DFT-PBEsol predicts that W₄Mo₃ (space group Fmm2, orthorhombic) (-0.5% equibiaxial strain in (001)) has a longest Mo–X distance (X = first-shell neighbor) of 2.727 Å and a strain perpendicular to the (001) plane of 0.445 %. DFT-r2SCAN gives NbMo₅N₆ (space group C2/m, monoclinic) (+1.5% uniaxial deformation along [001]) a longest Mo–X distance (X = first-shell neighbor) of 2.262 Å and an avg. transverse strain εT of -0.339 %. DFT-PBE gives TaMo (space group Cmmm) a longest Mo–X distance (X = first-shell neighbor) of 2.838 Å. PBE+D3(BJ) gives Mo₃SnS₈ (space group Pmm2, orthorhombic) (-1.2% equibiaxial strain in (010)) a longest Mo–X distance (X = first-shell neighbor) of 2.440 Å and a strain perpendicular to the (010) plane of 0.601 %. DFT-r2SCAN gives TaW₄Mo₃ (space group Cmmm, orthorhombic) (+2% uniaxial deformation along [010]) a longest Mo–X distance (X = first-shell neighbor) of 2.795 Å and an avg. transverse strain εT of -0.554 %. DFT-PBEsol predicts that Ti₅MoIr₆ (space group Pm, monoclinic) (-0.75% equibiaxial strain in (010)) has a longest Mo–X distance (X = first-shell neighbor) of 2.966 Å and a strain perpendicular to the (010) plane of 0.662 %. DFT-PBE gives WMo₂ (space group Fmmm, orthorhombic) (-2% equibiaxial strain in (100)) a longest Mo–X distance (X = first-shell neighbor) of 2.728 Å and a strain perpendicular to the (100) plane of 1.531 %. DFT-PBE predicts that TaMoCo3Ni3 (space group Pm) (-2.25% biaxial strain in the (001) plane) has a longest Mo–X distance (X = first-shell neighbor) of 2.649 Å and a strain perpendicular to the (001) plane of 1.901 %. DFT-PBE gives ReMoO6 (space group Cmmm) a longest Mo–X distance (X = first-shell neighbor) of 1.927 Å. PBE+D3(BJ) predicts that WMoTe4 (space group Pmn21) (-1% biaxial strain in the (001) plane) has a longest Mo–X distance (X = first-shell neighbor) of 2.830 Å and a strain perpendicular to the (001) plane of 1.442 %. DFT-PBE predicts that WMoO₅ (space group Amm2, orthorhombic) (-1% equibiaxial strain in (100)) has a longest Mo–X distance (X = first-shell neighbor) of 2.188 Å and a strain perpendicular to the (100) plane of 0.119 %. DFT-PBE gives Nb₃Mo₂CN₄ (space group Amm2, orthorhombic) (-1.5% equibiaxial strain in (001)) a longest Mo–X distance (X = first-shell neighbor) of 2.202 Å and a strain perpendicular to the (001) plane of 0.835 %. DFT-PBEsol predicts that TiTaMo2 (space group Imm2) has a longest Mo–X distance (X = first-shell neighbor) of 2.772 Å. DFT-PBEsol predicts that NbWMo₂ (space group Pm, monoclinic) (-2% equibiaxial strain in (001)) has a longest Mo–X distance (X = first-shell neighbor) of 2.815 Å and a strain perpendicular to the (001) plane of 2.135 %. DFT-r2SCAN predicts that ordered W₀.₅Mo₁.₅N (space group Cm, monoclinic) (-4.5% equibiaxial strain in (001)) has a longest Mo–X distance (X = first-shell neighbor) of 2.195 Å and a strain perpendicular to the (001) plane of 6.201 %. DFT-PBE gives Co2WMoO8 (space group P2) (-1.2% uniaxial strain along [100]) a longest Mo–X distance (X = first-shell neighbor) of 2.161 Å and an avg. transverse strain εT of 0.380 %. PBE+D3(BJ) gives Mo3ReS8 (space group Pmm2) (-3% biaxial strain in the (010) plane) a longest Mo–X distance (X = first-shell neighbor) of 2.417 Å and a strain perpendicular to the (010) plane of 1.339 %. DFT-PBEsol predicts that W3Mo2C5 (space group Cm) (+0.75% biaxial strain in the (100) plane) has a longest Mo–X distance (X = first-shell neighbor) of 2.211 Å and a strain perpendicular to the (100) plane of -0.432 %. PBE+D3(BJ) gives ordered W₀.₂₅Mo₀.₇₅Te₂ (space group Pm, monoclinic) (-0.5% uniaxial deformation along [010]) a longest Mo–X distance (X = first-shell neighbor) of 2.877 Å and an avg. transverse strain εT of 0.160 %. rev-vdW-DF2 gives WMo3S4Te4 (space group Pm) (+3% biaxial strain in the (001) plane) a longest Mo–X distance (X = first-shell neighbor) of 2.751 Å and a strain perpendicular to the (001) plane of -1.412 %. PBE+D3(BJ) gives ordered W₀.₅Mo₀.₅S₁.₅Te₀.₅ (space group Imm2, orthorhombic) (-1.5% equibiaxial strain in (010)) a longest Mo–X distance (X = first-shell neighbor) of 2.408 Å and a strain perpendicular to the (010) plane of 0.594 %. rev-vdW-DF2 predicts that W3MoSe8 (space group Pmm2) (+1.6% uniaxial strain along [100]) has a longest Mo–X distance (X = first-shell neighbor) of 2.549 Å and an avg. transverse strain εT of -0.311 %. DFT-PBEsol predicts that ordered W₀.₅Mo₀.₅O₃ (space group Amm2, orthorhombic) (+1% equibiaxial strain in (001)) has a longest Mo–X distance (X = first-shell neighbor) of 1.899 Å and a strain perpendicular to the (001) plane of -0.953 %. PBE+D3(BJ) gives SnMoS₄ (space group Cm, monoclinic) (+1.6% uniaxial deformation along [010]) a longest Mo–X distance (X = first-shell neighbor) of 2.460 Å and an avg. transverse strain εT of -0.340 %.